Simulation summary

crystal & symmetry & case & functional & remark & defect formation enthalpy ΔH_f [eV] \\
\hline
rhombohedral Sr3NiPtO6 & R-3c & neutral vacancy on the Sr sublattice (V(Sr)), 44-atom simulation cell, with respect to the elemental phases & DFT-PBEsol & - & 6.1 \\
cubic Cs2NaAsBr6 & Fm-3m & neutral Cu interstitial (Cu(i)), 30-atom simulation cell, with respect to the elemental phases & PET-OMat-S (machine-learned potential) & - & 1.0 \\
ScPoBr & Pmmn & neutral Po-on-Sc antisite, 24-atom cell, from the pure elements & r2SCAN+D3(BJ) & - & 4.5 \\
orthorhombic Sc5InN6 & Pmmm & neutral N interstitial (N(i)), 48-atom simulation cell, with respect to the elemental phases & r2SCAN+D3(BJ) & - & 3.8 \\
monoclinic In2Ga3AlSb6 & Pm & neutral Sb interstitial (Sb(i)), 24-atom simulation cell, with respect to the elemental phases & AM05 & doubtful: it includes the strain energy of another functional's geometry & 2.5 \\
rhombohedral Ba8AuAg3 & R-3m & neutral Au-on-Ag antisite (Au(Ag)), 24-atom simulation cell, with respect to the elemental phases & DFT-r2SCAN & - & -1.3 \\
monoclinic Cd5ZnS5Te & Cm & neutral vacancy on the S sublattice (V(S)) (site 3 of 5), 36-atom simulation cell, with respect to the elemental phases & r2SCAN+D3(BJ)+SOC & doubtful: it includes the strain energy of another functional's geometry & 3.5 \\
monoclinic Ga8Al3 & C2/m & neutral vacancy on the Al sublattice (V(Al)) (next to 1 Al and 11 Ga), Ga-rich case, periodic cell with 44 atoms & DFT-HSE06 & doubtful: it includes the strain energy of another functional's geometry & 0.1 \\